Calculated properties

The reaction MoOCl4 → MoOCl3* + Cl* at a full inhibitor layer of butylphosphonic acid (bound by BuPO3H2 → PC4H10O3* + ½ H2; 5.4 per nm²) on bare W(110) (1.48 nm² cell, gas at 10 Pa) was studied in transition-state theory on r2SCAN+rVV10 (remark: not checked against measurements; each molecule is taken to wait as the bound ion; from a constrained structure, not a true saddle; includes a rearrangement of the surface; the inhibitors move aside, over an unknown barrier; the top may be a constrained point on the way into the layer; with estimated vibrations), where its lg(k_rev/s⁻¹), T = 400 °C equals 11.5. Within ωB97M-V//ωB97X-D3(BJ), the gas-phase bond fission of TaH2Cl3 yielding TaHCl3 + H (remark: not checked against measurements) is found to have a 0 K bond dissociation energy of 2.48 eV. MoH* + * → Mo* + H* on Mo(111), with * a surface site was studied in RPBE//rev-vdW-DF2, where its activation energy from the adsorbed reactant equals 0.27 eV. NH2* dissociation to NH* + H* at the (111) surface of iridium was studied in RPBE//rev-vdW-DF2 (remark: not checked against measurements), where its reaction energy for separately adsorbed reactants and products equals -0.15 eV.